ordered Cd0.125Zn0.875Se0.125Te0.875 in Pm, No. 6, neutral vacant Te site (VTe) (site 3 of 7), cell size N_atoms = 32 by PBEsol+D3(BJ) => theoretical widest band gap in the vicinity of the Fermi level 1.051 eV, theoretical occupied-unoccupied gap 1.051 eV
YHfB4 in P-3m1 by HSE03 => electronic density of states near the Fermi level (within about 0.4 eV) 0.198 states/eV per atom
BiSO in I4/mmm, No. 139 by MACE-MPA-0 (machine-learned potential) => K0 90 GPa
La4PtSeS2 in P2/m, No. 10, neutral vacant La site (VLa) (next to 1 Pt, 3 S and 2 Se), cell size N_atoms = 32 by r2SCAN meta-GGA => mean radial displacement of the defect's first coordination shell (positive outward) 0.066 Å, largest host-atom relaxation distance 0.170 Å
Ni5Ge in Cmme by r2SCAN meta-GGA => average volume per atom 10.9 Å³ per atom
CoTi2S4 in C2/m by DFT (PBEsol) => electronic density of states near the Fermi level (within about 0.2 eV) 0.573 states/eV per atom
In2Ga3AlSb6 in Pm, No. 6, Si dopant on an Al site (SiAl), 1 of 4 replaced by HSE06 hybrid DFT => theoretical widest band gap in the vicinity of the Fermi level 0.399 eV, theoretical occupied-unoccupied gap 0.000 eV
Ba3Mg2 in P4/mmm, No. 123 by r2SCAN+rVV10 => electronic density of states near the Fermi level (within about 0.2 eV) 0.980 states/eV per atom
ordered WS0.25Te1.75 in Pm, No. 6, neutral S-on-Te antisite defect (STe) (site 5 of 7), cell size N_atoms = 24 by r2SCAN0 => theoretical widest band gap in the vicinity of the Fermi level 1.846 eV, theoretical occupied-unoccupied gap 1.846 eV
ordered Sr0.75Ca0.25HfO3 in Pm, No. 6, Zr dopant on a Hf site (ZrHf) (site 1 of 2), 1 of 8 replaced by DFT (PBEsol) => theoretical widest band gap in the vicinity of the Fermi level 4.137 eV, theoretical occupied-unoccupied gap 4.137 eV
delafossite AgInO2 in R-3m, No. 166, Cr dopant on an Ag site (CrAg), x_Cr = 25% by r2SCAN meta-GGA => length of lattice vector a 3.286 Å, unit cell dimension c 18.86 Å, ⟨d⟩ from the doped site to its 2 NNs 1.994 Å, relative variation of the volume per atom -0.398 %
Ti5Al in Cmmm, No. 65 by DFT (PBEsol) => average volume per atom 16.3 Å³ per atom
TaSn3S8 in P-3m1, No. 164 by BEEF-vdW => electronic density of states near the Fermi level (within about 0.4 eV) 0.189 states/eV per atom
ZnGeN2 in R3m, No. 160, (11-20) face, film thickness 8.0 Å by HSE06 hybrid DFT => CBM depth below vacuum 4.69 eV
ordered Cd0.6Zn0.4Te in Cm, No. 8 by PET-OMAD-S (machine-learned potential) => average volume per atom 31.6 Å³ per atom
Sc4PdZnGa2 in R-3m, (11-20) surface, 4.7 Å film by HSE06 hybrid DFT => vacuum work function 3.63 eV
CaZnO2 in P3121, No. 152 by DFT (PBEsol) => E_f -2.18 eV/atom
Ag2GeTe3 in Cmc21, No. 36, (110) face, film thickness 19.8 Å by HISS (remark: doubtful: it includes the strain energy of another functional's geometry) => surface energy 0.22 J/m2
Ni2Se3 in R-3c, (10-11) surface, 5.0 Å film by r2SCAN+rVV10 => vacuum work function 5.30 eV
Ti6Pt7Al16 in Fm-3m, No. 225, Pd dopant on a Pt site (PdPt) (site 1 of 2), 1 of 7 replaced by r2SCAN meta-GGA => electronic density of states near the Fermi level (within about 0.4 eV) 0.302 states/eV per atom
Ag2CdSiSe2Te2 in C2, No. 5, Bi dopant on a Si site (BiSi), 1 of 4 replaced by r2SCAN+D3(BJ) => theoretical widest band gap in the vicinity of the Fermi level 0.695 eV, theoretical occupied-unoccupied gap 0.000 eV
CdTe in Pbca by HSE06 hybrid DFT => E_f -0.56 eV/atom; vs measured: CdTe (zincblende, F-43m): formation enthalpy -100.5 kJ/mol (298.15 K)
ordered Cd0.25Zn0.75Te in R3m, No. 160, (11-20) face, film thickness 6.5 Å by PET-OMat-S (machine-learned potential) => surface energy 0.22 J/m2
Mg2Pd8Zn in P4/mmm, No. 123 by r2SCAN meta-GGA => electronic density of states near the Fermi level (within about 0.4 eV) 0.682 states/eV per atom
MgCu2SnTe4 in P-42m by r2SCAN+SOC (remark: doubtful: the average over energy may be far from the value at the Fermi level itself, and can even change the other way) => electronic density of states near the Fermi level (within about 0.4 eV) 0.155 states/eV per atom
BeCuS2 in P-4m2, No. 115 by r2SCAN meta-GGA (remark: doubtful: the cell and its end members may not have kept one structure) => E_mix (ref. BeS and CuS, both F-43m) 57.80 meV atom⁻¹
Mg3Al2Pb10S15 in P1, No. 1, near configuration by MS-B86bl (remark: doubtful: it includes the strain energy of another functional's geometry) => pair binding energy (negative = bound) -0.481 eV
Ba2AuCu in Amm2 by r2SCAN meta-GGA => length of lattice vector a 4.655 Å, unit-cell edge length b 4.620 Å, unit cell dimension c 12.35 Å, calculated density 6.690 g/cm³, average nearest-neighbor distance ⟨dNN⟩ 3.036 Å, separation of the closest pair of atoms 2.730 Å
β-MoB2 in R-3m, No. 166, Ga dopant on a Mo site (GaMo), 1 of 8 replaced by DFT (PBEsol) => ΔE_sub 3.34 eV
cubic KTaO3, Cs dopant on a K site (CsK), 1 of 8 replaced by HSE06 hybrid DFT (remark: doubtful: it includes the strain energy of another functional's geometry) => ΔE_sub 1.70 eV
RhTeBr in P3m1, No. 156, atomically thin sheet, thickness of 2 layers by HSE06+D3(BJ) (remark: doubtful) => CBM depth below vacuum 3.77 eV
Ti2AlC in R3m, No. 160, neutral Al-on-Ti antisite defect (AlTi) (site 1 of 2), 64-atom simulation cell, with respect to the elemental phases by r2SCAN-L (remark: doubtful: it includes the strain energy of another functional's geometry) => E_f 1.80 eV